Formula	Symmetry	Case	Theory	E_surf [J/m2]
chalcopyrite AgAlTe2(1 1 0) surface	-	-	r2SCAN	0.3
CuGa3Ir4(0 0 1) surface	I4/mmm	-	r2SCAN	1.9
Be3Te4Zn(1 1 0) surface	P-43m	-	r²SCAN+rVV10	0.5
antiperovskite CCo3Mg(1 0 0) surface	Pm-3m	-	r2SCAN	2.1
B3FeRh6(0 2 1) surface	Cmc21	-	r2SCAN	2.1
Hf3V2Ga6	Pmmn	(010) surface	r2SCAN	1.9
BaAl(BO3)F2	P-62c	(0001) surface	r2SCAN	0.7
Li8PtO6	R-3	(0001) surface	r2SCAN	0.5